CuY<sub>2</sub> (No. 62) by r2SCAN -> elastic constant (C44) 36.4 GPa, elastic constant (C55) 8.4 GPa, elastic constant (C66) 36.6 GPa
Au<sub>5</sub>Sb (No. 123) by r2SCAN -> field gradient Vzz (Sb) -8.03 ×10²¹ V/m², field gradient's asymmetry (Sb) 0.00, quadrupole coupling size (Sb) 105 MHz, highest NQR line (Sb) 31.6 MHz
C<sub>14</sub>H<sub>7</sub>F<sub>4</sub>NO (No. 2) by r2SCAN+rVV10 -> volume 10 Å³ per atom
C4H21NO6 (P21/m) by r2SCAN+rVV10 -> bulk over shear modulus 2.21, longitudinal sound speed 4.52 km/s, transverse sound speed 2.40 km/s, mean sound speed 2.68 km/s, Debye temperature 408 K, minimum lattice thermal conductivity 1.3 W/(m K)
AmFr<sub>3</sub>Sb<sub>2</sub>O<sub>6</sub> (No. 164) by r2SCAN -> hole mass (in the ab plane) 9.3 m_e
VB<sub>4</sub>O<sub>7</sub> (No. 63) by r2SCAN+U -> mean Bader charge (V) 1.58 e, mean Bader charge (B) 2.44 e, mean Bader charge (O) -1.62 e
C<sub>24</sub>H<sub>32</sub>N<sub>2</sub>O<sub>4</sub> (No. 2) by r2SCAN+rVV10 -> mean electron effective mass 22.00 electron masses
TlKRb<sub>2</sub>I<sub>4</sub> (No. 10) by r2SCAN shifted to the HSE06 gap+SOC -> refractive index at long wavelengths 1.87, electronic permittivity 3.49, refractive index at 589 nm 1.94, birefringence at long wavelengths 0.011, birefringence at 589 nm 0.015, Abbe number 16
YSb2 (Cmce) by r2SCAN+rVV10 -> elastic constant (C44) 33.5 GPa, elastic constant (C55) 24.5 GPa, elastic constant (C66) 25.7 GPa
CuPt<sub>5</sub>Nb (No. 123) by r2SCAN -> reflectance (450 nm) 65 %, reflectance (550 nm) 60 %, reflectance (633 nm) 55 %, reflectance (650 nm) 54 %
IrRh<sub>2</sub>Y (No. 166) by r2SCAN -> electrons per atom (filled shells, Y 4d) 2.0, band centre from the Fermi level (filled shells, Y 4d) -2.54 eV, electrons per atom (filled shells, Rh 4d) 8.2, band centre from the Fermi level (filled shells, Rh 4d) -2.77 eV, electrons per atom (filled shells, Ir 5d) 8.0, band centre from the Fermi level (filled shells, Ir 5d) -2.76 eV
VEuF<sub>6</sub> (No. 148) by r2SCAN+U -> site moments (Eu) 6.15 μB, site moments (V) 1.33 μB
AlCuCa (No. 62) by r2SCAN -> electrons per atom (filled shells, Cu 3d) 9.8, band centre from the Fermi level (filled shells, Cu 3d) -3.34 eV, electrons per atom (filled shells, Al 3p) 2.9, band centre from the Fermi level (filled shells, Al 3p) -2.33 eV
Pt<sub>2</sub>YCa<sub>2</sub> (No. 127) by r2SCAN -> elastic constant (C11) 113 GPa, elastic constant (C12) 69.2 GPa, elastic constant (C13) 49.8 GPa, elastic constant (C33) 82.5 GPa, elastic constant (C44) 33.4 GPa, elastic constant (C66) 32.1 GPa
AlNi<sub>2</sub>Sc<sub>3</sub> (No. 123) by r2SCAN -> interband ε2 (3 eV) 14, interband ε2 (5 eV) 9.1
SrGeOS (Pbcm) by r2SCAN shifted to the HSE06 gap -> refractive index at long wavelengths 2.15, electronic permittivity 4.64, refractive index at 589 nm 2.26, birefringence at long wavelengths 0.084, birefringence at 589 nm 0.110, Abbe number 15
PbKSbBr<sub>6</sub> (No. 163) by r2SCAN+rVV10 -> mean electron effective mass 0.74 electron masses
CaPd3O6 (Cmmm) by r2SCAN -> volume 12 Å³ per atom
In<sub>9</sub>MgY<sub>2</sub> (No. 123) by r2SCAN -> colour CIELAB (L*) 91, colour CIELAB (a*) -1, colour CIELAB (b*) 3, colour CIELAB (C*) 3
TaGaSr<sub>2</sub>O<sub>6</sub> (No. 87) by r2SCAN shifted to the HSE06 gap -> refractive index at long wavelengths 1.99, electronic permittivity 3.96, refractive index at 589 nm 2.03, birefringence at long wavelengths 0.007, birefringence at 589 nm 0.007, Abbe number 41
Am<sub>4</sub>FeOS<sub>6</sub> (No. 186), 57Fe Mössbauer spectrum by r2SCAN -> isomer shift against α-iron (Fe) 0.62 mm/s, quadrupole splitting (Fe) 0.17 mm/s, field gradient Vzz (Fe) 1.03 ×10²¹ V/m², field gradient's asymmetry (Fe) 0.00, spin moment in atomic sphere (Fe) 3.57 μB
ScFrO<sub>2</sub> (No. 33) by r2SCAN -> field gradient Vzz (Fr) 10.3 ×10²¹ V/m², field gradient's asymmetry (Fr) 0.32, field gradient Vzz (Sc) -0.67 ×10²¹ V/m², field gradient's asymmetry (Sc) 0.64, quadrupole coupling size (Sc) 3.55 MHz, highest NQR line (Sc) 0.729 MHz
PtP<sub>2</sub>O<sub>7</sub> (No. 2) by r2SCAN -> elastic constant (C44) 79.0 GPa, elastic constant (C55) 80.6 GPa, elastic constant (C66) 41.1 GPa, elastic constant (C14) 6.0 GPa, elastic constant (C15) 15.0 GPa, elastic constant (C16) -31.1 GPa
ordered Hf<sub>0.25</sub>Zr<sub>0.5</sub>Ti<sub>0.25</sub> (No. 119) by r2SCAN -> calculated band gap 0.0 eV